Simulation summary

r²SCAN on r²SCAN+rVV10 geometries gives a slab model of the orthorhombic Pca21 Hf<sub>0.5</sub>Zr<sub>0.5</sub>O<sub>2</sub> (001) surface (free-standing, 8 cation layers) (each surface takes up 2 H<sub>2</sub>O per 26 Å² cell, polar direction c, Hf and Zr ordered in alternate layers, face polarities refer to the film as cut) (remark: not checked against measurements; the film left that phase as it relaxed, and what it became depends on the search) a surface excess energy per unit area relative to the parent crystal and gaseous H<sub>2</sub>O at 0 K, averaged over both sides of -0.207 J m-2 and a formation energy relative to monoclinic P21/c bulk and gas-phase H<sub>2</sub>O at 0 K of 12.6 meV per cation.
r²SCAN+rVV10 predicts that a slab model of the orthorhombic Pca21 HfO<sub>2</sub> (101) surface (free-standing, 8 cation layers) (bulk P along [001], H<sub>2</sub>O surface density of 3 per 36 Å² on each of the two faces) (remark: not checked against measurements; includes the effect of the field from its faces' net charge; it may have no barrier to the lower form; only metastable) has a surface excess energy per unit area relative to the parent crystal and gaseous H<sub>2</sub>O at 0 K, averaged over both sides of 0.227 J m-2, a formation energy relative to monoclinic P21/c bulk and gas-phase H<sub>2</sub>O at 0 K of 109.2 meV per cation and a ΔE above the lowest-energy configuration found for the same film of 66 meV per cation.
HSE06 on r²SCAN+rVV10 geometries predicts that a Pbcn TiO<sub>2</sub> (100) slab model (α-PbO<sub>2</sub> prototype, 2 cation layers, no substrate) (indices defined for lattice constants 4.5, 5.5, 4.9 Å, nothing adsorbed) (remark: not checked against measurements; the film left that phase as it relaxed, and what it became depends on the search) has a surface excess energy per unit area relative to the parent crystal, averaged over both sides of 1.176 J m-2 and a magnitude of the vacuum potential step across the slab of 0.00 eV.
r²SCAN+rVV10 predicts that a free-standing (10-11) film of 2 cation layers cut from hexagonal (P-3m1) La2O3 (indices defined for lattice constants 3.9, 3.9, 6.1 Å, nothing adsorbed) (remark: not checked against measurements; the film left that phase as it relaxed, and what it became depends on the search) has a surface excess energy per unit area relative to the parent crystal, averaged over both sides of 0.892 J m-2, an energy relative to the bulk hexagonal (P-3m1) phase of 761.8 meV per cation and a magnitude of the vacuum potential step across the slab of 0.00 eV.
one-shot HSE06 on r²SCAN+rVV10 orbitals and geometries gives a slab model of the orthorhombic Pca21 ZrO<sub>2</sub> (011) surface (free-standing, 8 cation layers) (polar along c, 1 O removed from each face per 38 Å² cell and 2 Cl added per O removed, polarity labels refer to the as-cut slab) (remark: not checked against measurements; the film left that phase as it relaxed, and what it became depends on the search) a slab excess energy over the bulk crystal and isolated HCl and H<sub>2</sub>O at 0 K, divided by the combined area of both faces of 0.542 J m-2 and an E − E<sub>ref</sub> (ref.: bulk monoclinic P21/c with isolated HCl and H<sub>2</sub>O at 0 K) of 222.3 meV per cation.
one-shot HSE06 on r²SCAN+rVV10 orbitals and geometries gives a freestanding 2-cation-layer (001) slab cleaved from bulk C2/m β-Ga<sub>2</sub>O<sub>3</sub> (indices defined for lattice constants 12.2, 3.0, 5.8 Å, nothing adsorbed) (remark: not checked against measurements; the film left that phase as it relaxed, and what it became depends on the search) a surface excess energy per unit area relative to the parent crystal, averaged over both sides of 0.752 J m-2 and an energy relative to the bulk β (C2/m) phase of 436.9 meV per cation.
r²SCAN+rVV10 gives a freestanding AlN thin film with (0001) orientation and 6 cation layers derived from the wurtzite structure (P63mc) (2×2 lateral supercell (A = 33 Å²), Cl⁻ anions added on the positive polar face and H⁺ cations on the negative one, 4 per face) (remark: not checked against measurements; unsure, as the film's gap is nearly or fully closed in r2SCAN+rVV10; includes the effect of the field from its faces' net charge) a surface excess energy per unit area relative to the parent crystal and gaseous HCl at 0 K, averaged over both sides of 0.555 J m-2, a relative energy (bulk P63mc wurtzite plus free HCl at 0 K set to zero) of 96.1 meV per cation and an adsorption energy ΔE<sub>ads</sub> of HCl on the bare slab, normalized per pair of surface charges added (negative if stabilizing) of -3.586 eV.
LDA on r²SCAN+rVV10 geometries gives a freestanding rutile-type GeO<sub>2</sub> (P42/mnm) nanosheet with (101) faces and a thickness of 2 cation layers (pristine surface) (remark: not checked against measurements; the film left that phase as it relaxed, and what it became depends on the search) a surface excess energy per unit area relative to the parent crystal, averaged over both sides of 1.346 J m-2, a ΔE vs. bulk rutile (P42/mnm) of 972.7 meV per cation and a magnitude of the vacuum potential step across the slab of 0.00 eV.